Simulation summary

At the r²SCAN level, Nb substituting for Hf in a sheet of HfSHBr (1 in 9) shows a substitution energy E_sub of 2.9 eV.
According to r2SCAN+rVV10, a sheet of BiTe2 (space group C2/m) (2 layers) has a calculated E_g (direct) of 1.009 eV.